DFT results

| formula | space group | theory | energy of formation [eV/atom] |
|---|---|---|---|
| Mn4FeSb4 | C2/m | DFT-r2SCAN | -0.11 |